Simulation summary

1. otherwise H-saturated 4H-SiC(0001), reaction Cl* + H* → HCl(g) (recombinative desorption) at two neighbouring top atoms (Si-Cl and Si-H), surface supercell of 0.98 nm²: ωB97M-V//r2SCAN+rVV10 (remark: not checked against measurements; its electronic state is in doubt) ΔE to the non-interacting products (reaction energy) 4.65 eV
2. amorphous phase of In-Ga-Zn-O with 4:1:1 cation stoichiometry, O atom (bonded to 1 In, 1 Ga and 2 Zn; to 1 In, 1 Ga and 1 Zn without the defect; 3.20 Å from the defect) at an O vacancy holding two H (charge +2; as one H on metal and a hydroxyl; the missing O was bonded to 3 In and 1 Ga; nearest metals In at 2.2 Å, In at 2.2 Å, In at 2.3 Å, Ga at 2.4 Å and In at 3.1 Å): r2SCAN (remark: not checked against measurements; a learned potential made the glass; without the cell's charged background, about 0.2 eV higher per unit of positive charge; with the core hole its sign may differ) initial-state O 1s binding energy relative to the average for oxygen in the defect-free film 0.66 eV, O 1s binding energy shift without final-state effects, relative to the same atom in the absence of the defect 0.63 eV
3. diamond cubic Si (Fd-3m), Sb on Si's site next to interstitial Cl, net spin 1 μB at charge +1 and 0 μB at charge 0, in a metastable form at charge 0: HSE06 (remark: one charge is never the lowest (negative U); the pair isn't bound at some charges; such values missed their lab check) Franck–Condon shift d_FC in charge state +1, from the geometry of charge state 0 0.26 eV, Franck–Condon shift d_FC in charge state 0, from the geometry of charge state +1 0.27 eV
4. the reaction Al(MeCp)Cl* → Al(MeCp)* + Cl* on Al/Sc-terminated Al3Sc(111): rev-vdW-DF2 (remark: this method missed its lab check) barrier height from the adsorbed reactant to the transition state 0.06 eV
5. the reaction C2H6* → 2 CH3* on N-terminated ε-TaN(10-11): rev-vdW-DF2 d(C–C) at the saddle point for the bond being cleaved 2.03 Å, magnitude of the TS imaginary frequency with the slab atoms held fixed 579 cm^-1, net Bader charge on the adsorbate in the activated complex -0.44 e, ΔZPE‡ (forward) -0.18 eV
6. OH-terminated SiO2(101) (α-cristobalite, single silanols, 4.9 OH nm⁻²), etch step (*NH)(*O)2SiF + HF(g) → (*NH)(*O)SiF2 + *OH (HF breaking the Si-O back bond; NH in place of one of the site's O neighbours), in-plane cell area of 1.63 nm²: r2SCAN+rVV10 ZPE correction to E_a (adsorbed state → TS) -0.05 eV, zero-point energy difference, transition state minus isolated reactants 0.03 eV, zero-point contribution to the adsorption energy of the reactant 0.08 eV, ΔZPE of reaction, from isolated reactants to product 0.10 eV
7. Sc/F co-substituted tetragonal Hf0.5Zr0.5O2 of space group P42/nmc, with Sc on 6.25% of cation sites and F on 3.12% of anion sites, cell and ions relaxed to zero stress, single Hf15Zr15Sc2O62F2 SQS cell: HSE06 on r2SCAN+rVV10 geometries (remark: not checked against measurements) computed energy gap (counting any defect levels) 5.94 eV
8. Yb-substituted AlN in the zinc blende structure, with an Yb cation site fraction of 16.7%, cell and ions relaxed to zero stress, single Al40Yb8N48 SQS cell: HSE06 on r2SCAN+rVV10 geometries (remark: not checked against measurements) energy referenced to the wurtzite polymorph 84.1 meV per formula unit